1. the aqueous cleavage of the Ti-N bond of Ti(OOH)(OH)2-NHTi(OH)3 (a cluster model of titanium nitride in peroxide) by water, 3 further explicit waters, in pure water, hydrolysis: r2SCAN-D4/SMD//B3LYP-D4 (remark: this method missed its lab check; the metal has fewer neighbors than in many solids, so may react far more easily than its film; the metal may hold too few waters; ωB97M-V's barriers on metals are below measured ones; forms with a further bridge, which can be much lower, were left out) effective activation Gibbs energy at 25 °C (maximum rise above the lowest preceding minimum, reactants included) 15.7 kJ mol⁻¹, log10(k_Eyring/s⁻¹) per bond at 25 °C in pure water 10.0
2. OH on acac-precovered Ir(211) (1.6 acac/nm²), 1.82 nm² cell, acac: acetylacetonate: r2SCAN+rVV10//rev-vdW-DF2 (remark: the same calculation in rev-vdW-DF2 missed its lab check on clean surfaces; the layer has a lower arrangement that the search missed; the search may have missed a lower arrangement of the layer) energy of formation from H2O(g) and H2(g) -0.73 eV
3. C in Fd-3m, #227, substitutional beryllium dopant (BeC), charge 0, spin 1, about Cs symmetry, nucleus: C with 3 C at 1.50 to 1.52 Å and 1 Be at 1.61 Å, 2.74 Å from the atom with the most spin: r2SCAN on HSE06 geometries (remark: in a test radical the isotropic part was over 25% off the all-electron value) ¹³C Fermi contact term a 7.19 MHz, dipolar ¹³C hyperfine coupling constant T (A∥ = a_iso + 2T) 4.33 MHz
4. amorphous In-Ga oxide (In:Ga = 1:5), Ga atom (bonded to 4 O; to 5 O without the defect; 1.99 Å from the defect) at an O vacancy (charge +2; the missing O was bonded to 3 Ga; nearest metals Ga at 1.6 Å, Ga at 2.0 Å, Ga at 2.1 Å, In at 2.9 Å and Ga at 3.6 Å): HSE06 on r2SCAN geometries (remark: such values missed their lab check; a learned potential made the glass) C_Q(⁷¹Ga) -27.9 MHz
5. clean (0001) facet of α-phase Al2O3, ordered monolayer of the thiol C7H8S (R-SH → RS* + H*, R = benzyl, H* on a surface anion): BEEF-vdW on rev-vdW-DF2 geometries (remark: this kind of calculation missed its lab check) SAM packing density with the lowest energy per adsorbate (2.56 vs 3.41 vs 5.11) 2.56 molecules/nm²
6. alpha-cristobalite SiO2 (101) surface carrying 4.9 × 10¹⁴ single silanols/cm², band of the symmetric C-H stretch of CH3 bonded to C (mixed with the symmetric C-H stretch of CH2 bonded to C and N; 2 modes per cell) at the reacting site after the step O-SiMe3* + SiH2(NEt2)2 → O-SiH2(NEt2)* + SiMe3(NEt2) (earlier: SiMe3(NMe2) binds at O-H and loses NMe2 as HNMe2), in-plane cell area of 1.6 nm²: r2SCAN+rVV10 (remark: the product may have lower forms) average length of the bonds undergoing the stretching vibration 1.093 Å, longitudinal Cartesian force constant between the bonded atoms 29.8 eV/Å², assigned motion's contribution to the vibrational band 77 %
7. bare tetragonal W2N(001), of the β-Mo2N type, ordered monolayer of the phosphonic acid C8H19O3P (R-PO(OH)2 → RPO3H* + ½ H2, R = octyl), packing density 3.64 molecules/nm², 2 per supercell: r2SCAN+rVV10 on rev-vdW-DF2 geometries (remark: not checked against measurements) substrate workfunction (WF) before SAM deposition 3.92 eV
8. the reaction CH3CH2I* → CH2CH2I* + H* on Ru(0001) precovered with 5.9 Cl per nm², 1.02 nm² cell: r2SCAN+rVV10//rev-vdW-DF2 (remark: the same calculation in rev-vdW-DF2 missed its lab check on clean surfaces' barriers; the barrier may be too high, as the path starts above the reactants' lowest state) activation energy from the adsorbed reactant 1.10 eV, reverse reaction barrier with respect to separately adsorbed products 0.60 eV
9. IrO2 in P4_2/mnm, #136, one S atom captured by the O monovacancy, S coordination: 3 Ir + 1 O, incl. E_f of the O vacancy, μ_S from S2(g), μ_O from elemental O: r²SCAN (remark: not checked against measurements) solution energy without ZPE correction 1.83 eV, dissolution energy including zero-point vibrational energy 1.90 eV
10. electron-impact ion-pair formation from gas-phase WF2Cl4 giving WFCl4⁺ and F⁻: CCSD(T)//ωB97X-D3(BJ) (remark: not checked against measurements; some of this molecule's thresholds have a large triples correction) 0 K thermochemical threshold energy 9.21 eV
11. aqueous cleavage of the Si-N bond of Si(OSi(OH)3)(OH)2-NHSiH3 (a cluster model of nitride with silica on it) by HF with H3PO4, with 3 extra water molecules treated explicitly, 1 mol L⁻¹ preassembled etchant, via an associative pathway: ωB97M-V/SMD//B3LYP-D4 (remark: this method missed its lab check) E_elec(RC) rel. to isolated reactants -59.8 kJ mol⁻¹, electronic energy of the first transition state (Si-F bond formation) relative to the separated reactants -60.6 kJ mol⁻¹, electronic energy of the intermediate (IM, adduct) relative to the separated-reactant asymptote -102.5 kJ mol⁻¹, electronic energy of the second transition state (Si–N bond breaking) with respect to the isolated reactants -90.5 kJ mol⁻¹, electronic energy of the post-reactive complex measured from the reactants at infinite separation -145.3 kJ mol⁻¹
12. monoclinic HfO2 in P21/c, Zr on Hf's site next to interstitial O, charge +1, spin 1/2, about C1 symmetry, nucleus: O with 2 Hf at 2.06 to 2.13 Å, 1 Zr at 2.10 Å and 1 O at 2.20 Å, 2.2 Å from the atom with the most spin: HSE (remark: this charge is never the stable one) smallest-magnitude principal value of the ¹⁷O hyperfine tensor -0.47 MHz, ¹⁷O HFC principal value A_ii (second largest in magnitude) -0.83 MHz, principal component of A(¹⁷O) with the largest absolute value -99.2 MHz, core-polarisation term of the isotropic ¹⁷O HFCC 28.0 MHz